{"formula": "ordered Na3GaAs1.5P0.5", "sg": "Cm, no. 8", "case": "same cell size and shape as Na6Al2As3P", "xc": "PBEsol", "remark": "without LO-TO splitting", "highest optical phonon frequency at Γ [1/cm]": 289}